When an O atom (of a hydroxyl; neighbours Ga at 1.89 Å (which has 4 O), Ga at 1.97 Å (5 O); H at 0.984 Å; 0.98 Å from the defect) at interstitial H (charge +1; as a hydroxyl; nearest metals Ga at 2.3 Å, Ga at 2.4 Å, In at 2.8 Å, Ga at 2.9 Å and In at 3.0 Å) in amorphous mixed oxide of indium, gallium and zinc in the atomic proportions 1:2:1 is calculated with LAK on r2SCAN geometries (remark: such values missed their lab check; a learned potential made the glass; includes a lasting rearrangement of the glass), the ¹⁷O quadrupole coupling constant (C_Q) is 7.61 MHz and the quadrupolar asymmetry parameter η$_Q$ is 0.41.